Simulation summary

[hybrid DFT (HSE06)] Ag2PO4 (I4/mmm), H_{i}× center, 28-atom supercell, elemental reference states (remark: doubtful: it includes the strain energy of another functional's geometry): E_form = -2.56 eV
[DFT (r2SCAN)] Bi2CuCs5 (R-3m), Bi_{Cu}× center, supercell of 32 atoms: largest atomic spin magnetic moment = 0.369 Bohr magnetons
[DFT (r2SCAN)] PtSr2NSb (P4/mmm), In_{Sb} center, 1/6 substitution: unit-cell edge length a = 5.703 angstrom, lattice parameter c = 3.777 angstrom, average distance from the dopant site to its 8 nearest neighbors = 3.450 angstrom, volume change per atom = -0.185 %
[HSE06+D3(BJ)] CdHgO2 (Pmmn): theoretical band gap = 0.00 eV
[hybrid DFT (HSE06)] SnNb14Ta (P4/mmm), V_{Nb}× center (site 4 of 5), supercell of 32 atoms: average DOS within approximately ±0.4 eV of the Fermi level = 0.823 states/eV per atom
[DFT (PBEsol)] ZnKP (P-6m2): ΔEf = -0.45 eV per atom
[hybrid DFT (HSE06)] NiPd2Sb6 (P-31m): theoretical band gap = 0.00 eV
[TM] Mg4Ag3 (R-3), neutral Mg vacancy (next to 7 Ag and 7 Mg), 28-atom cell, Ag-rich (remark: doubtful: it includes the strain energy of another functional's geometry): E_form = 0.26 eV
[DFT (PBEsol)] Ir3Fe (P4/mmm), Ca_{Fe} center, 1/8 substitution: average DOS within approximately ±0.4 eV of the Fermi level = 1.045 states/eV per atom, spin polarization near EF = 3.72 %, total spin magnetic moment of the cell = 2.839 Bohr magnetons, largest atomic spin magnetic moment = 2.442 Bohr magnetons
[r2SCAN+SOC] Ni2Fe2Mn (P4/mmm), Cr_{Fe} center (next to 4 Fe, 4 Mn and 4 Ni), Cr doping level: 25% (remark: doubtful): average DOS within approximately ±0.4 eV of the Fermi level = 0.747 states/eV per atom, total spin magnetic moment of the cell = 17.25 Bohr magnetons, largest atomic spin magnetic moment = 3.623 Bohr magnetons, maximum on-site orbital magnetic moment (absolute value) = 0.054 Bohr magnetons
[DFT (r2SCAN)] fluorite-type PuH2, W_{Pu} center, 1/8 substitution (remark: not the ground state): average DOS within approximately ±0.4 eV of the Fermi level = 0.880 states/eV per atom, spin polarization near EF = 80.20 %, total spin magnetic moment of the cell = 39.56 Bohr magnetons, largest atomic spin magnetic moment = 5.396 Bohr magnetons
[MS-PBEl] Sn3S4Se2 (R3), sheet, 1 layer: electron band mass = 0.36 m₀
[DFT (r2SCAN)] Ru2LaSiAs (I4mm): unit-cell edge length a = 4.221 angstrom, lattice parameter c = 10.22 angstrom
[DFT (r2SCAN)] PtPd3La6Ge4 (C2): D_calc = 7.623 g/cm3, average nearest-neighbor distance = 2.803 angstrom, unit-cell edge length a = 6.211 angstrom, unit cell dimension b = 18.51 angstrom, lattice parameter c = 6.211 angstrom, conventional unit-cell parameter β = 91.60 °
[r2SCAN+D3(BJ)] VSe2 (P-6m2), free-standing 2D crystal, 4 layers thick: EA = 5.27 eV
[DFT (r2SCAN)] chalcopyrite ZnGeAs2, Au_{Ge} center, 1/8 substitution: unit-cell edge length a = 5.685 angstrom, lattice parameter c = 11.19 angstrom, average distance from the dopant site to its 4 nearest neighbors = 2.491 angstrom, volume change per atom = 0.253 %
[DFT (r2SCAN)] Cr3Mo5N8 (Pmm2), V_{Mo}× center (site 4 of 4), 32-atom supercell, elemental reference states (remark: doubtful: the cells may be in different spin or electronic states, so their differences needn't come from the stated change): E_form = -1.77 eV
[DFT (r2SCAN)] Hf6PdAs2 (P31m): average DOS within approximately ±0.4 eV of the Fermi level = 0.555 states/eV per atom
[r2SCAN+D3(BJ)] Ga2InSe3 (C2/m): ΔEf = -0.63 eV per atom
[hybrid DFT (HSE06)] Ti2WCo3AlGe2 (Pm) (remark: doubtful: it includes the strain energy of another functional's geometry): ΔEf = -0.22 eV per atom
[TM] ordered Ba0.5Ca0.5Zn2O3 (C2/m) (remark: doubtful: it includes the strain energy of another functional's geometry): ΔE_mix vs. Immm BaZn2O3 and Immm CaZn2O3 = 31.54 meV atom⁻¹
[HSEsol] SnGe2(100) slab (Imma), hydrogen-terminated film, 8.4 Å thick (remark: doubtful: this k-mesh is coarse for a metal): valence band maximum below the vacuum level = 4.70 eV
[vdW-DF-cx] Pd4ZrHf2Si4 (C2/m), Si_{i}× center, 33-atom supercell, elemental reference states (remark: doubtful: it includes the strain energy of another functional's geometry): E_form = 2.84 eV
[DFT (r2SCAN)] Ga2PSb (P3m1), (11-20) surface, 8.1 Å film: EA = 3.82 eV